Computed values

According to DFT-r2SCAN, a Ga atom (bonded to 5 O; 2.61 Å from the defect) at interstitial H (charge +1; as a hydroxyl; nearest metals Ga at 2.5 Å, Ga at 2.6 Å, Ga at 2.7 Å, In at 2.8 Å and Zn at 2.8 Å) in a-InGaZnO4 (cooling rate 270 K/ps) (remark: such values missed their lab check; a learned potential made the glass) has a nuclear quadrupole coupling constant C_Q of ⁷¹Ga of -33.0 MHz and a η_Q of 0.38.